Calculated properties

Mg₂Cd₂S₃Te(11-20) (P3m1), slab thickness = 4.2 Å by r²SCAN => ionization energy 6.26 eV